Relaxed structures from a DFT study of these cases:
- MoCl5 adsorbed on a full inhibitor layer of phenol (bound by phenol → C6H5O* + ½ H2; 2.7 per nm²) on bare W(110)
- the reaction [C6H5O]* + MoCl5 → Cl* + [C6H5O]MoCl4* at a full inhibitor layer of phenol (bound by phenol → C6H5O* + ½ H2; 2.7 per nm²) on bare W(110)
- the reaction MoCl5 → MoCl4* + Cl* at a full inhibitor layer of phenol (bound by phenol → C6H5O* + ½ H2; 2.7 per nm²) on bare W(110)
- MoCl5 adsorbed on a full inhibitor layer of phenol (bound by phenol → C6H5O* + ½ H2; 2.7 per nm²), less one molecule per cell, on bare W(110)
- the reaction MoCl5 → MoCl4* + Cl* at a full inhibitor layer of phenol (bound by phenol → C6H5O* + ½ H2; 2.7 per nm²), less one molecule per cell, on bare W(110)

They can include metastable forms and reference structures, such as a clean host or a free molecule. Learned potentials proposed many of the starting structures, and made any amorphous part.

A slab (C24H20O4W84), relaxed in r2SCAN+rVV10 with the first 42 atoms held:
132
Lattice="12.9382 0 0 -5.9863 11.47 0 0 0 25" pbc="T T F"
W 3.862 0.273 6
W 11.586 0.819 6
W 6.373 1.365 6
W 1.159 1.912 6
W 8.883 2.458 6
W 3.669 3.004 6
W -1.545 3.55 6
W 6.179 4.096 6
W 0.965 4.643 6
W 8.69 5.189 6
W 3.476 5.735 6
W -1.738 6.281 6
W 5.986 6.827 6
W 0.772 7.374 6
W 8.497 7.92 6
W 3.283 8.466 6
W -1.931 9.012 6
W 5.793 9.558 6
W 0.579 10.104 6
W -4.635 10.651 6
W 3.09 11.197 6
W 0 0 8.235
W 7.724 0.546 8.235
W 2.51 1.092 8.235
W 10.235 1.639 8.235
W 5.021 2.185 8.235
W -0.193 2.731 8.235
W 7.531 3.277 8.235
W 2.317 3.823 8.235
W 10.042 4.37 8.235
W 4.828 4.916 8.235
W -0.386 5.462 8.235
W 7.338 6.008 8.235
W 2.124 6.554 8.235
W -3.09 7.101 8.235
W 4.635 7.647 8.235
W -0.579 8.193 8.235
W 7.145 8.739 8.235
W 1.931 9.285 8.235
W -3.283 9.832 8.235
W 4.441 10.378 8.235
W -0.772 10.924 8.235
W 1.154 1.917 10.445
W -1.538 3.542 10.44
W 0.764 7.399 10.448
W 0.578 10.114 10.446
W 3.857 0.265 10.488
W 11.587 0.812 10.469
W 6.383 1.364 10.483
W 8.896 2.472 10.458
W 3.663 3.02 10.48
W 6.182 4.091 10.487
W 0.976 4.667 10.476
W 8.684 5.173 10.483
W 3.499 5.751 10.474
W -1.739 6.262 10.458
W 5.979 6.805 10.462
W 8.492 7.928 10.48
W 3.268 8.467 10.456
W -1.931 9.015 10.489
W 5.791 9.553 10.485
W -4.617 10.667 10.463
W 3.087 11.19 10.487
W 0.007 0.019 12.627
W 7.741 0.548 12.598
W 10.263 1.643 12.623
W -0.175 2.765 12.571
W 2.303 3.819 12.602
W -0.412 5.473 12.603
W -0.568 8.192 12.577
W 7.18 8.747 12.592
W 2.473 1.102 12.715
W 5.028 2.225 12.728
W 10.062 4.33 12.709
W 7.356 5.998 12.676
W 2.062 6.557 12.701
W -3.057 7.111 12.737
W 4.64 7.689 12.686
W 1.947 9.269 12.72
W 4.451 10.335 12.673
W -0.764 10.938 12.708
W 7.534 3.244 12.771
W 4.777 4.952 12.78
W -3.287 9.82 12.795
O 11.259 0.297 14.115
C 3.792 6.44 14.705
C 3.917 8.922 14.727
C 5.589 0.806 14.824
C 3.456 2.084 14.802
O 7.598 3.323 14.816
C 8.292 4.463 14.768
O 4.408 5.229 14.76
C -2.478 5.65 14.785
C 8.33 6.933 14.812
O -3.246 9.931 14.836
C -2.561 11.079 14.774
C 2.7 0.859 14.902
C 4.906 2.085 14.898
C 9.734 4.405 14.893
C 7.563 5.715 14.867
C 2.336 6.505 14.858
C -3.158 6.934 14.9
C 4.582 7.63 14.874
C 1.71 7.823 14.855
C 2.462 9.046 14.901
C -1.11 11.022 14.893
H 2.97 3 15.137
H -1.437 5.64 15.118
H 7.849 7.856 15.143
H 6.627 0.815 15.157
H 0.685 7.851 15.219
H 4.488 9.737 15.164
H 1.757 0.851 15.433
H 5.408 2.917 15.375
H 10.168 3.569 15.426
H 1.863 5.701 15.413
H 6.593 5.679 15.351
H 5.541 7.56 15.372
H -2.679 7.765 15.404
H -0.687 10.187 15.442
C 11.272 0.332 15.494
H 2.093 9.858 15.521
H 9.409 1.392 15.603
H 7.14 10.727 15.607
C 10.227 0.949 16.169
C 6.348 11.216 16.172
C 10.256 0.982 17.559
C 6.36 11.256 17.561
H 9.448 1.465 18.095
H 7.186 10.804 18.097
C 11.312 0.403 18.256
H 11.33 0.435 19.338

A slab (C18Cl5H15MoO3W84, net moment 1.2 μB), relaxed in r2SCAN+rVV10 with the first 42 atoms held:
126
Lattice="12.9382 0 0 -5.9863 11.47 0 0 0 25" pbc="T T F"
W 3.862 0.273 6
W 11.586 0.819 6
W 6.373 1.365 6
W 1.159 1.912 6
W 8.883 2.458 6
W 3.669 3.004 6
W -1.545 3.55 6
W 6.179 4.096 6
W 0.965 4.643 6
W 8.69 5.189 6
W 3.476 5.735 6
W -1.738 6.281 6
W 5.986 6.827 6
W 0.772 7.374 6
W 8.497 7.92 6
W 3.283 8.466 6
W -1.931 9.012 6
W 5.793 9.558 6
W 0.579 10.104 6
W -4.635 10.651 6
W 3.09 11.197 6
W 0 0 8.235
W 7.724 0.546 8.235
W 2.51 1.092 8.235
W 10.235 1.639 8.235
W 5.021 2.185 8.235
W -0.193 2.731 8.235
W 7.531 3.277 8.235
W 2.317 3.823 8.235
W 10.042 4.37 8.235
W 4.828 4.916 8.235
W -0.386 5.462 8.235
W 7.338 6.008 8.235
W 2.124 6.554 8.235
W -3.09 7.101 8.235
W 4.635 7.647 8.235
W -0.579 8.193 8.235
W 7.145 8.739 8.235
W 1.931 9.285 8.235
W -3.283 9.832 8.235
W 4.441 10.378 8.235
W -0.772 10.924 8.235
W 5.976 6.813 10.443
W 0.767 7.396 10.446
W 3.271 8.468 10.438
W 0.59 10.119 10.441
W 3.867 0.265 10.471
W 11.596 0.833 10.479
W 6.383 1.369 10.477
W 1.136 1.899 10.468
W 8.883 2.464 10.475
W 3.656 3.02 10.468
W -1.555 3.521 10.467
W 6.173 4.101 10.478
W 0.959 4.64 10.483
W 8.684 5.177 10.47
W 3.488 5.745 10.464
W -1.737 6.254 10.452
W 8.496 7.935 10.47
W -1.915 9.012 10.482
W 5.8 9.569 10.481
W -4.615 10.667 10.461
W 3.091 11.2 10.497
W 2.296 3.813 12.577
W -0.424 5.461 12.582
W 4.616 7.68 12.641
W -0.55 8.187 12.57
W 7.183 8.743 12.587
W 4.494 10.377 12.634
W 7.749 0.516 12.654
W 2.537 1.089 12.674
W 5.011 2.241 12.71
W 7.479 3.32 12.73
W 10.022 4.388 12.696
W 7.343 6.041 12.653
W 2.055 6.534 12.69
W -3.049 7.12 12.72
W 1.957 9.254 12.721
W -3.241 9.819 12.742
W -0.723 10.954 12.703
W -5.95 11.443 12.728
W 10.26 1.646 12.755
W -0.22 2.674 12.76
W 4.76 4.965 12.779
C 3.795 8.952 14.52
O 7.446 3.489 14.745
C 8.169 4.605 14.725
O 4.435 5.285 14.748
C 3.789 6.482 14.669
C -2.529 11.084 14.73
C 2.725 0.863 14.846
Cl 8.872 1.045 14.806
C 3.471 2.093 14.766
C -2.561 5.705 14.807
C 7.486 5.87 14.846
C 8.294 7.058 14.777
C 4.547 7.71 14.786
O -3.192 9.926 14.766
C 5.584 0.826 14.909
C 4.907 2.094 14.901
C 9.605 4.495 14.85
C 2.334 6.501 14.852
C -3.196 7.007 14.882
C 1.663 7.79 14.859
C 2.365 9.042 14.856
H 4.346 9.84 14.88
C -1.089 11.041 14.9
Cl 7.05 10.754 15.046
Cl 0.156 2.858 15.132
H 2.966 2.999 15.099
H 7.842 7.996 15.103
Mo 11.42 1.016 15.162
H -1.537 5.645 15.178
H 0.644 7.782 15.245
H 6.593 0.84 15.288
H 5.403 2.947 15.346
H 6.509 5.871 15.312
H 1.804 0.866 15.404
H 9.984 3.661 15.428
H 1.895 5.677 15.406
H 5.446 7.742 15.39
H -2.696 7.831 15.375
H -0.666 10.193 15.428
H 2.041 9.841 15.514
Cl 4.661 10.837 16.836
Cl 10.793 2.413 17.014

A slab (C18Cl5H15MoO3W84, net moment 0.7 μB), relaxed in r2SCAN+rVV10 with the first 42 atoms held:
126
Lattice="12.9382 0 0 -5.9863 11.47 0 0 0 25" pbc="T T F"
W 3.862 0.273 6
W 11.586 0.819 6
W 6.373 1.365 6
W 1.159 1.912 6
W 8.883 2.458 6
W 3.669 3.004 6
W -1.545 3.55 6
W 6.179 4.096 6
W 0.965 4.643 6
W 8.69 5.189 6
W 3.476 5.735 6
W -1.738 6.281 6
W 5.986 6.827 6
W 0.772 7.374 6
W 8.497 7.92 6
W 3.283 8.466 6
W -1.931 9.012 6
W 5.793 9.558 6
W 0.579 10.104 6
W -4.635 10.651 6
W 3.09 11.197 6
W 0 0 8.235
W 7.724 0.546 8.235
W 2.51 1.092 8.235
W 10.235 1.639 8.235
W 5.021 2.185 8.235
W -0.193 2.731 8.235
W 7.531 3.277 8.235
W 2.317 3.823 8.235
W 10.042 4.37 8.235
W 4.828 4.916 8.235
W -0.386 5.462 8.235
W 7.338 6.008 8.235
W 2.124 6.554 8.235
W -3.09 7.101 8.235
W 4.635 7.647 8.235
W -0.579 8.193 8.235
W 7.145 8.739 8.235
W 1.931 9.285 8.235
W -3.283 9.832 8.235
W 4.441 10.378 8.235
W -0.772 10.924 8.235
W -1.747 6.264 10.441
W 0.759 7.383 10.441
W 0.587 10.107 10.434
W 3.859 0.263 10.471
W 11.59 0.827 10.494
W 6.38 1.369 10.463
W 1.145 1.904 10.477
W 8.89 2.472 10.452
W 3.665 3.014 10.468
W -1.534 3.544 10.464
W 6.174 4.098 10.478
W 0.97 4.645 10.481
W 8.679 5.18 10.474
W 3.496 5.746 10.471
W 5.976 6.82 10.461
W 8.49 7.934 10.476
W 3.272 8.47 10.453
W -1.927 9.009 10.477
W 5.801 9.564 10.488
W -4.624 10.669 10.471
W 3.089 11.195 10.479
W 7.719 0.531 12.583
W 2.284 3.826 12.596
W -0.366 5.452 12.61
W -0.553 8.149 12.568
W 7.165 8.751 12.616
W 2.558 1.085 12.691
W 10.262 1.701 12.66
W 5.035 2.221 12.706
W 7.517 3.278 12.733
W 10.026 4.387 12.693
W 7.335 6.025 12.66
W 2.095 6.574 12.698
W -3.06 7.111 12.716
W 4.627 7.713 12.683
W 1.927 9.218 12.691
W -3.222 9.798 12.742
W 4.422 10.372 12.684
W -0.718 10.93 12.678
W -5.934 11.467 12.722
W -0.248 2.627 12.771
W 4.757 4.943 12.776
Cl 9.343 0.423 14.567
Cl 0.458 4.084 14.58
C 8.241 4.507 14.727
O 4.431 5.229 14.746
C 3.82 6.443 14.688
C -2.396 10.988 14.731
C 2.846 0.747 14.845
C 5.703 0.761 14.818
O 7.583 3.347 14.753
C 2.369 6.507 14.844
C 8.236 6.967 14.807
C 1.732 7.814 14.835
C 3.937 8.91 14.754
O -3.09 9.85 14.765
C 3.556 1.987 14.852
C 4.993 2.022 14.898
C 9.677 4.48 14.869
C -2.565 5.728 14.868
C 7.491 5.739 14.854
C -3.256 6.982 14.902
C 4.606 7.629 14.874
C 2.476 9.039 14.875
C -0.96 10.961 14.881
Mo 11.68 1.073 14.995
Cl 6.896 10.392 14.994
H 7.743 7.874 15.149
H 6.736 0.798 15.151
H 3.037 2.867 15.217
H -1.541 5.729 15.217
H 0.712 7.831 15.212
H 4.515 9.708 15.203
H 6.518 5.681 15.326
H 1.902 0.694 15.368
H 5.491 2.863 15.362
H 10.095 3.64 15.402
H 1.923 5.72 15.437
H 5.568 7.562 15.363
H -2.785 7.846 15.352
H -0.502 10.118 15.384
H 2.086 9.838 15.497
Cl 0.432 1.658 16.53
Cl 10.396 2.023 16.81

A slab (C18Cl5H15MoO3W84, net moment 1.7 μB), relaxed in r2SCAN+rVV10 with the first 42 atoms held:
126
Lattice="12.9382 0 0 -5.9863 11.47 0 0 0 25" pbc="T T F"
W 3.862 0.273 6
W 11.586 0.819 6
W 6.373 1.365 6
W 1.159 1.912 6
W 8.883 2.458 6
W 3.669 3.004 6
W -1.545 3.55 6
W 6.179 4.096 6
W 0.965 4.643 6
W 8.69 5.189 6
W 3.476 5.735 6
W -1.738 6.281 6
W 5.986 6.827 6
W 0.772 7.374 6
W 8.497 7.92 6
W 3.283 8.466 6
W -1.931 9.012 6
W 5.793 9.558 6
W 0.579 10.104 6
W -4.635 10.651 6
W 3.09 11.197 6
W 0 0 8.235
W 7.724 0.546 8.235
W 2.51 1.092 8.235
W 10.235 1.639 8.235
W 5.021 2.185 8.235
W -0.193 2.731 8.235
W 7.531 3.277 8.235
W 2.317 3.823 8.235
W 10.042 4.37 8.235
W 4.828 4.916 8.235
W -0.386 5.462 8.235
W 7.338 6.008 8.235
W 2.124 6.554 8.235
W -3.09 7.101 8.235
W 4.635 7.647 8.235
W -0.579 8.193 8.235
W 7.145 8.739 8.235
W 1.931 9.285 8.235
W -3.283 9.832 8.235
W 4.441 10.378 8.235
W -0.772 10.924 8.235
W -1.742 6.267 10.443
W 0.761 7.392 10.449
W 3.269 8.467 10.432
W 0.586 10.12 10.442
W 3.862 0.267 10.475
W 11.591 0.818 10.455
W 6.383 1.37 10.483
W 1.142 1.904 10.48
W 8.882 2.471 10.462
W 3.667 3.016 10.464
W -1.543 3.531 10.479
W 6.17 4.1 10.484
W 0.968 4.651 10.481
W 8.683 5.183 10.473
W 3.491 5.741 10.468
W 5.985 6.814 10.452
W 8.499 7.932 10.479
W -1.918 9.01 10.484
W 5.806 9.556 10.474
W -4.615 10.656 10.464
W 3.083 11.202 10.485
W 2.285 3.844 12.6
W -0.378 5.469 12.613
W 4.618 7.684 12.644
W -0.542 8.16 12.574
W 7.153 8.752 12.635
W 4.475 10.384 12.609
W 0.024 0.005 12.711
W 7.747 0.529 12.651
W 2.538 1.088 12.692
W 10.237 1.658 12.701
W 5.007 2.23 12.721
W -0.272 2.622 12.698
W 7.479 3.307 12.713
W 10.021 4.389 12.689
W 7.354 6.056 12.664
W 2.086 6.58 12.697
W -3.046 7.105 12.729
W 1.965 9.27 12.719
W -3.214 9.798 12.735
W -0.721 10.961 12.693
W 4.739 4.961 12.794
Cl 0.526 4.019 14.506
C 3.803 8.971 14.502
O 7.465 3.414 14.74
C 8.212 4.513 14.728
C 3.809 6.52 14.673
C -2.479 11.024 14.741
O 4.445 5.317 14.761
C 4.57 7.744 14.784
O -3.103 9.848 14.759
H 4.359 9.876 14.818
Mo 11.426 0.568 14.89
C 2.731 0.774 14.885
C 5.613 0.823 14.856
Cl 9.069 1.157 14.866
C 3.446 2.015 14.875
C 4.883 2.066 14.921
C 9.653 4.405 14.885
C -2.533 5.626 14.865
C 7.527 5.782 14.863
C 2.358 6.558 14.857
C -3.173 6.916 14.921
C 8.327 6.967 14.863
C 1.681 7.84 14.874
C 2.382 9.088 14.858
Cl 7.071 10.202 14.881
C -1.036 11.017 14.885
H 6.634 0.864 15.21
H 2.926 2.899 15.227
H -1.51 5.584 15.22
H 7.874 7.886 15.215
H 6.547 5.767 15.326
H 0.665 7.824 15.266
H 1.78 0.728 15.402
H 5.368 2.925 15.367
H 10.055 3.547 15.408
H 1.928 5.745 15.427
H -2.656 7.754 15.372
H 5.466 7.782 15.392
H -0.586 10.187 15.417
H 2.079 9.893 15.518
Cl -0.25 1.82 16.467
Cl 4.655 10.856 16.902
